Calculated properties

| crystal | space group | case | method | remark | result |
|---|---|---|---|---|---|
| K2LiAlP2 | Ibam | - | r²SCAN+rVV10 | - | computed maximum gap around the Fermi energy 2.273 eV; computed energy separation between the highest filled and lowest empty states 2.273 eV |
| hafnium tantalum niobium carbide Hf$_2$Ta$_3$Nb$_3$C$_8$ | C2/m | Mn$_\text{Hf}$, substitution level 1/4 | r2SCAN | - | substitution energy 3.37 eV |
| Cs$_4$La$_4$Bi$_4$SeS | Cmmm | - | r2SCAN | - | density of electronic states g(E) within roughly 0.4 eV on either side of the Fermi level 0.396 states/eV per atom; ΔE$_{mix}$ vs. I4/mmm Cs$_2$La$_2$Bi$_2$S and I4/mmm Cs$_2$La$_2$Bi$_2$Se -0.443 meV per atom |
| Nb$_5$Sn intermetallic | Cmmm | (100) facet, 9.2 Å slab | HSE06 | - | density of electronic states g(E) within roughly 0.2 eV on either side of the Fermi level 0.677 states/eV per atom |
| Hf$_2$Zr$_2$S$_5$Se$_3$ | P3m1 | neutral Li$_\text{i}$, 36 atoms per supercell, pure elements as reference | PBEsol | doubtful: it includes the strain energy of another functional's geometry | E$_f$ -1.63 eV |
| Ni3P | Cmcm | (001) surface, 16.4 Å film | r²SCAN+rVV10 | - | density of electronic states g(E) within roughly 0.2 eV on either side of the Fermi level 0.524 states/eV per atom |
| AuAl intermetallic | Pnma | Ga$_\text{Au}$, 6.25% Ga-doped | r2SCAN | doubtful: the cells may differ in a second way, such as a distortion that only some of them made, so their differences needn't come from the stated change | density of electronic states g(E) within roughly 0.4 eV on either side of the Fermi level 0.206 states/eV per atom |
| Sc4RuCo3 | P4/mmm | - | r2SCAN | doubtful | density of electronic states g(E) within roughly 0.4 eV on either side of the Fermi level 0.484 states/eV per atom |
| ErMnO3 | Pnma | - | r2SCAN | - | largest atomic spin magnetic moment 3.691 μB |
| Ag$_3$GaAl$_2$ intermetallic | Pmmn | - | PET-OMAD-S (machine-learned potential) | - | average volume per atom 16.2 Å3/atom |
| Sn$_2$CdSeTe$_2$ | C2 | - | HSE03 | - | density of electronic states g(E) within roughly 0.4 eV on either side of the Fermi level 0.146 states/eV per atom |
| Ba2SnBi2 | Immm | - | HSE06 | - | computed band gap 0.00 eV |
| NbWMo$_2$ intermetallic | Fm$\bar{3}$m | neutral Mo$_\text{W}$, 32 atoms per supercell, pure elements as reference | r2SCAN | - | E$_f$ 0.08 eV |
| AlAsSiS | - | In$_\text{Al}$ in a sheet, substitution level 1/12 | LDA | doubtful | ionization potential 5.86 eV |
| NiCuAl$_3$ intermetallic | - | thin film exposing the (11$\bar{2}$0) face, around 8 angstroms thick, outermost aluminum swapped out for cobalt | HSE06 | - | computed band gap 0.00 eV |
| GaGeTe$_3$ | P$\bar{3}$1m | - | r²SCAN+D3(BJ) | - | crystal density 5.835 g/cc; average nearest-neighbor distance 2.594 Å; unit-cell edge length a 6.953 Å; c 7.140 Å; average distance from Ga to its 6 nearest neighbors 2.864 Å |
| KSrSb | P63/mmc | - | HSE06 | - | computed minimum direct band gap 1.063 eV |
| rutile SnO$_2$ | P4$_2$/mnm | Cu$_\text{Sn}$, substitution level 1/8 | PBEsol | doubtful: the moment doesn't fit the electron count, so bands are partly filled on this k-mesh | total magnetization of the cell 0.527 μB; largest atomic spin magnetic moment 0.215 μB |
| YAg$_2$Al intermetallic | Fm$\bar{3}$m | (110) facet, 4.8 Å slab | HSE06 | doubtful: it includes the strain energy of another functional's geometry | surface energy 1.05 J/m2 |
| Y$_3$Tl intermetallic | R$\bar{3}$m | In$_\text{Tl}$, +0.75% biaxial strain in the (111) plane, 1/9 doping | PBEsol | - | density of electronic states g(E) within roughly 0.4 eV on either side of the Fermi level 1.222 states/eV per atom |
| Sc3Pd7 | C2/m | (100) surface, 7.0 Å film | HSE06 | - | computed band gap 0.00 eV |
| β′-Mg$_9$Si$_5$ | - | In$_\text{Si}$ (site 3 of 3), substitution level 1/10 | rMS-RPBEl | - | density of electronic states g(E) within roughly 0.4 eV on either side of the Fermi level 0.166 states/eV per atom |
| TaV$_2$Ru intermetallic | F$\bar{4}$3m | (110) facet, 6.5 Å slab | LDA | doubtful: it includes the strain energy of another functional's geometry | surface energy 3.31 J/m2 |
| Pt$_2$Al intermetallic | Pnma | Zn$_\text{Al}$, substitution level 1/8 | N12 | - | density of electronic states g(E) within roughly 0.4 eV on either side of the Fermi level 0.366 states/eV per atom |
| CrFe$_3$Co$_4$ intermetallic | Fmm2 | - | PET-OMat-S (machine-learned potential) | - | average volume per atom 10.8 Å3/atom |
| Au2AgZn | P4/mmm | (110) surface, 10.4 Å film | r²SCAN+SOC | - | surface energy 0.99 J/m2 |
| CaPtGeSi$_2$ | I4mm | Pb$_\text{Ge}$, substitution level 1/9 | r2SCAN | - | density of electronic states g(E) within roughly 0.4 eV on either side of the Fermi level 0.277 states/eV per atom |
| wurtzite-derived ZnSiN$_2$ | - | Mo$_\text{Si}$, substitution level 1/8 | HSE06 | - | unit-cell edge length a 5.319 Å; b-axis length 6.304 Å; c 5.061 Å; average of the 4 shortest interatomic distances from the doping site 1.959 Å; relative change in volume per atom 2.997 % |
| hafnium zirconium nickel silicide Hf$_2$ZrNi$_2$Si$_3$ | C2/m | - | TM | - | density of electronic states g(E) within roughly 0.4 eV on either side of the Fermi level 0.527 states/eV per atom |
| La$_3$Ag$_2$NiGaSn$_2$ | Amm2 | - | r2SCAN | - | average volume per atom 24.0 Å3/atom |
| PtPd2Te3Se3 | R3 | sheet, 1 layer | r²SCAN+rVV10 | doubtful | electron affinity 4.22 eV |
| Ni$_8$In intermetallic | I4/mmm | - | r2SCAN | - | average volume per atom 11.5 Å3/atom |